formula, space group, theory, result
InO₃Sb, "R-3, No. 148", r2SCAN+rVV10, C11 148 GPa; C12 52.2 GPa; C13 15.6 GPa; C33 23.2 GPa; C44 11.0 GPa; C14 2.4 GPa
Ca₅Ge₃O, "I4/mcm, No. 140", r2SCAN, C11 91.2 GPa; C12 15.3 GPa; C13 22.2 GPa; C33 73.3 GPa; C44 34.7 GPa; C66 27.3 GPa
Co₂O₇P₂, "P-1, No. 2", r2SCAN+U, C24 -2.9 GPa; C25 14.3 GPa; C26 23.8 GPa; C34 21.7 GPa; C35 18.9 GPa; C36 10.2 GPa
AgGe₂SrZn, "I-4m2, No. 119", r2SCAN, C11 122 GPa; C12 31.8 GPa; C13 41.5 GPa; C33 122 GPa; C44 42.0 GPa; C66 28.1 GPa